| formula | case | theory | remark | relative energy (on-surface hydrogen taken as zero) [eV] |
|---|---|---|---|---|
| subsurface interstitial H under the Ru(10-11) surface | the most weakly bound atom of an adsorbed layer of 10.6 H atoms/nm² (7 per cell), with the others left on the surface, most stable site 2.15 to 4.3 Å deep | RPBE on rescaled rev-vdW-DF2 geometries | the same calculation in rev-vdW-DF2 missed its lab check on pure metals | 0.87 |
| subsurface interstitial H under the Si-terminated ZrSi2(021) surface | axes c < a < b, the most weakly bound atom of an adsorbed layer of 9.8 H atoms/nm² (6 per cell), with the others left on the surface, most stable site 2.58 to 5.16 Å deep | RPBE on rescaled rev-vdW-DF2 geometries | the same calculation in rev-vdW-DF2 missed its lab check on pure metals | 1.07 |